Simulation summary

Calculations on Mo1 Ti3 [Fm-3m, cubic] with WC yield a calculated bandgap energy of 0.00 eV.